Computed values

## Ga6Al2P5Sb3 (space group R3m)
DFT (PBEsol) results
enthalpy of formation: -0.23 eV/atom

## K2HfZrO6 (space group Cm)
HSE06 hybrid DFT results
enthalpy of formation: -2.59 eV/atom

## VTiS3 (space group P2_1/m)
BEEF-vdW results
remark: doubtful: it includes the strain energy of another functional's geometry
enthalpy of formation: -1.22 eV/atom

## ThTlTe2Br (space group P21/m)
r2SCAN+SOC results
enthalpy of formation: -1.28 eV/atom

## W2Ta3C5 (space group Immm)
r2SCAN meta-GGA results
enthalpy of formation: -0.35 eV/atom

## HfSe5 (space group Cmcm)
optB88-vdW results
enthalpy of formation: -0.69 eV/atom

## W4B3 (space group C2/m)
r2SCAN meta-GGA results
enthalpy of formation: -0.23 eV/atom

## ZrSnGe2Si4O16 (space group Cm)
DFT (PBEsol) results
enthalpy of formation: -2.40 eV/atom

## Mo2Nb2S7Se (space group Cm)
rev-vdW-DF2 results
enthalpy of formation: -1.08 eV/atom

## Al3AuY3Si2 (space group P-62m)
SevenNet-l3i5 (machine-learned potential) results
enthalpy of formation: -0.76 eV/atom

## Li3PO4 (space group I-42m)
r2SCAN meta-GGA results
enthalpy of formation: -2.63 eV/atom
experimental value: Li3PO4 (phase not stated): formation enthalpy = -2095.8 kJ/mol, or -2.7152 eV/atom (298.15 K)

## Mn5HfO6 (space group P-6)
r2SCAN meta-GGA results
remark: not the ground state
enthalpy of formation: -1.94 eV/atom

## SnSrS2F (space group P4/nmm)
PET-MAD-S 1.6 (machine-learned potential) results
enthalpy of formation: -2.00 eV/atom

## Al2Nb3ZrC2 (space group P3m1)
TM results
remark: doubtful: it includes the strain energy of another functional's geometry
enthalpy of formation: -0.64 eV/atom

## Pt4Ta (space group I4/m)
PET-MAD-S 1.6 (machine-learned potential) results
enthalpy of formation: -0.63 eV/atom

## RhBaB (space group P4/nmm)
PET-OMat-S (machine-learned potential) results
enthalpy of formation: -0.37 eV/atom

## Ga4Ag2PdBa (space group R-3m)
HSE06 hybrid DFT results
remark: doubtful: it includes the strain energy of another functional's geometry
enthalpy of formation: -0.35 eV/atom

## CdCs2GeS2O2 (space group C2)
MACE-MPA-0 (machine-learned potential) results
enthalpy of formation: -1.19 eV/atom

## Sc3IrGa5 (space group P-62m)
PET-MAD-S 1.6 (machine-learned potential) results
enthalpy of formation: -0.82 eV/atom

## Mo3W4 (space group C2/m)
HSE06 hybrid DFT results
remark: doubtful: it includes the strain energy of another functional's geometry
enthalpy of formation: 0.00 eV/atom

## Mo3S2Se3Te (space group Cm), 2D form, 1-layer
HSE06+D3(BJ) results
remark: doubtful: it includes the strain energy of another functional's geometry
enthalpy of formation: -0.60 eV/atom

## TiNiCu2 (space group P21/m)
r2SCAN+rVV10 results
enthalpy of formation: -0.14 eV/atom

## Ni2Fe (space group P-62m)
PET-OMat-S (machine-learned potential) results
enthalpy of formation: -0.02 eV/atom

## Ca2NCl (space group P6_3/mmc)
DFT-LDA results
remark: doubtful: it includes the strain energy of another functional's geometry
enthalpy of formation: -1.89 eV/atom